Calculated properties

Compound  Symmetry  System  Functional  Remark  CTL (+1/0) referenced to the valence band edge, cell volume changed hydrostatically by -1.5% [eV]  CTL (+1/0) referenced to the valence band edge, cell volume changed hydrostatically by +1.5% [eV]  (+1/0) charge transition level above the VBM at -2% biaxial strain in the (001) plane [eV]  (+1/0) charge transition level above the VBM at +2% biaxial strain in the (001) plane [eV]  Defect level E(+1/0) − Ev in the most stable orientation, uniaxially stressed along [100] to -1% strain [eV]  Defect level E(+1/0) − Ev in the most stable orientation, uniaxially stressed along [100] to +1% strain [eV]
4H-SiC  P63mc  C on Si's site next to interstitial H, in its lowest form at each charge  hybrid DFT (HSE06)  its two charges lie on unlike sites or axes; not checked against measurements  1.477  1.444  1.428  1.326  1.389  1.410